Q: What does HSE give for a peroxide-type STH defect (q = +2) in a-InGaZnO (In/Ga/Zn = 1/1/4) (located within a few Å of an O atom contributing to the VBM, whose bonds to Zn were originally 1.87, 1.94 and 1.96 Å long) (remark: a learned potential made the glass; not checked against measurements, and a related check on crystals missed; a single hole may be bound too weakly; one site in one model; a lower form of another sort isn't counted)?
A: The U_eff is -1.29 eV.

Q: What does PBE0-D3(BJ)//ωB97X-D3(BJ) give for the gas-phase dissociative ionization e⁻ + Mo(EtCp)(CO) → Mo(CO)⁺ + EtCp + 2 e⁻ (remark: not checked against measurements)?
A: The thermodynamic threshold (T = 0 K) is 10.45 eV.